Computed values

ZrTi2Ni3PdAs4 (space group Pm, monoclinic) was studied in r2SCAN meta-GGA, where its volume equals 15.6 Å^3/atom.

Within r2SCAN meta-GGA, Pt2ZrGa (space group Cmcm) is found to have a volume of 16.7 Å^3/atom.

Within r2SCAN+rVV10, Sr2CeNpP4 (space group P2/m) is found to have a volume of 26.1 Å^3/atom.

Cs3Pa2S7 (space group Cmmm, orthorhombic) was studied in r2SCAN+rVV10, where its volume equals 30.8 Å^3/atom.

dicesium neptunyl tetrachloride (space group C2/m, monoclinic) was studied in r2SCAN+rVV10, where its volume equals 28.1 Å^3/atom.

Within r2SCAN+rVV10, AgMg2InTe4 (space group I-42m, tetragonal) is found to have a volume of 33.4 Å^3/atom.

Within r2SCAN meta-GGA, CaIn2N2 (space group R-3m, rhombohedral) is found to have a volume of 15.8 Å^3/atom.

Within r2SCAN meta-GGA, LaPdPO (space group P4/nmm, tetragonal) is found to have a volume of 17.9 Å^3/atom.